Simulation summary

Crystal; Symmetry; Case; Method; Remark; Result; experimental value
Si2CO6; No. 21; -; LDA; doubtful; harmonic mean of the directional hole effective masses 2.199 m0; -
GeSi8C; No. 44; applied [010]–[100] shear of +2.25%; LDA; -; "strain energy Es 1.423 meV per atom; shear stress σs 1.176 GPa"; -
palmierite-type Ba3Nb2O8; R-3m; -; WC; -; calculated E_gap 4.6 eV; -
RuTiAl2 intermetallic; No. 225; -; MACE-MPA-0 (machine-learned potential); -; volume 15 A^3/atom; -
ordered GaP0.6As0.4; No. 119; -; PBE; -; enthalpy of formation -0.4 eV atom⁻¹; -
Ba2ScNbO6 (barium scandium niobium oxide); No. 25; -1.2% biaxial strain parallel to (010); PBE; -; harmonic mean of the directional hole effective masses 1.609 m0; -
FeSbI; Pmn21; -; PBE; -; volume 23 A^3/atom; -
Lu3Cr2Ge3 (lutetium chromium germanide); No. 63; -; PBE; -; volume 20 A^3/atom; -
Li2AgSn; F-43m; -; PBE; -; "DOS within ~0.2 eV of EF 0.273 states/eV per atom; average Fermi velocity 9.914 10⁵ m/s; Drude ħω_p (rms average over x, y and z) 6.390 eV; ρ0λ averaged over transport directions 12.35 10⁻¹⁶ Ω m²"; -
Na4HgP2 (sodium mercury phosphide); No. 166; -; PBEsol; -; enthalpy of formation -0.3 eV atom⁻¹; -
KLaHf2Se6 (potassium lanthanum hafnium selenide); No. 123; -; PBEsol; -; enthalpy of formation -1.3 eV atom⁻¹; -
fcc platinum; -; -; rVV10; -; "elastic stiffness constant C44 57.02 GPa; ν (Hill average) 0.400; polycrystalline longitudinal sound velocity 3.820 km/s; transverse sound velocity vt of the polycrystalline aggregate 1.558 km/s; Debye characteristic temperature from elastic data 207.2 K"; C44 = 76.5 GPa (single crystal, 300 K), Poisson's ratio = 0.39 (fcc, 293 K), longitudinal speed of sound = 3.96 km/s (polycrystal, 293 K), transverse speed of sound = 1.73 km/s (293 K), Debye temperature = 225 K
NbMo intermetallic; No. 221; -; PET-MAD-S 1.6 (machine-learned potential); -; enthalpy of formation -0.1 eV atom⁻¹; -
Ga2InP3 (gallium indium phosphide); No. 156; -; PBEsol; -; harmonic mean of the directional hole effective masses 0.195 m0; -
TaMoCo6 intermetallic; No. 123; -; EAM (force field); -; "VRH shear modulus G 55.32 GPa; Hill-averaged Young's modulus 150.8 GPa; elastic stiffness constant C11 301.9 GPa; elastic stiffness constant C12 75.73 GPa; elastic stiffness constant C13 171.1 GPa; elastic stiffness constant C33 216.1 GPa"; -
CdPbSSe; No. 160; -; AM05; -; electron effective mass m* 0.21 m0; -